Simulation summary

HSE06 with spin-orbit coupling run on Ba4Bi2O (I4/mmm) finished: band gap by HSE06 with spin-orbit coupling = 0.52 eV, inversion energy by HSE06 (negative if inverted) = 0.52 eV, topological band gap by HSE06 = 0.00 eV